Simulation summary

CsNaSe (#187) by vdW-DF3-opt1 (remark: without LO-TO splitting) => highest zone-center phonon 211 cm⁻¹
Ti3P (#223) by r2SCAN+SOC => density of states within about 0.2 eV of the Fermi level 1.338 states/eV per atom
Sc2InAlN4 (#6), +1% uniaxial strain along [010] by r2SCAN => lattice constant a 5.198 Å, lattice constant b 3.466 Å, lattice constant c 5.997 Å, density 4.423 g/cm³, mean distance to the nearest neighbour 2.002 Å, shortest distance from N to its first shell of neighbours 1.883 Å
MgYPd2 (Fm-3m) by PET-OMAD-S (machine-learned potential) => bulk modulus 94 GPa
AuPdSn (#216) by N12 => volume 20.7 Å³ per atom
Ga3AlB3N7 (#160), at 12 GPa by r2SCAN => lowest optical phonon at the zone centre (negative if imaginary) 81.87 cm⁻¹, mean lattice thermal conductivity at 300 K 17.11 W/(m K), lattice thermal conductivity across the c axis at 300 K 14.39 W/(m K), lattice thermal conductivity along the c axis at 300 K 22.55 W/(m K), mean lattice thermal conductivity at 300 K with a single isotope of each element 17.35 W/(m K)
LiGeNO (Pmmn) by r2SCANh+SOC => calculated band gap 3.44 eV
Ag2Zn4AlSi (#187) by r2SCAN+SOC => volume 16.5 Å³ per atom